Computed values

r2SCAN predicts that YBe2Si2 (space group P4/nmm, tetragonal) has a volume of 14 A^3/atom.